Ca1 Sb1 Sc1 (P4/nmm) by DFT (PBEsol) => shear modulus 31 GPa, modulus of elasticity in tension 77 GPa
O6 Tl1 U1 V1 (P2_1/c) by r2SCAN meta-GGA => magnetization M 0.00 μ_B/atom
F6 S1 Sn4 (R3) by HSE06 hybrid DFT => calculated minimum direct band gap 3.54 eV, calculated band-gap energy (incl. SOC) 3.26 eV
Al1 Cu17 P9 (I-4m2), (100) face by r2SCAN meta-GGA => work function Φ 5.00 eV
Ge1 Ir1 Pb1 Sn1 (P2_1/c) by r2SCAN meta-GGA => shear modulus 33 GPa, modulus of elasticity in tension 87 GPa
Ca2 Pt1 Si1 (Cmcm) by r2SCAN meta-GGA => crystal density 5.75 g/cc, energy relative to competing phases 66 meV/atom, cohesive energy 4.47 eV/atom, DOS(E_F) 0.23 per eV per atom
As1 La5 Se4 (I4/mmm) by r2SCAN+rVV10 => shear modulus 38 GPa, modulus of elasticity in tension 98 GPa
hexagonal ε-niobium nitride, (10-11) face by r2SCAN meta-GGA => work function Φ 3.95 eV; vs experimental value: NbN (phase not stated): work function = 3.92 eV